First-principles data

VASP (PBEsol, Makov-Payne) predicts that fourfold-coordinated Cl adjacent to Sn and Sc in Y2O3 at Δμ(O) = −4 eV has an E_rel (first electron) of 1.13 eV, an optical ionisation energy of the first captured electron of 2.54 eV and an effective correlation energy U of -0.390 eV.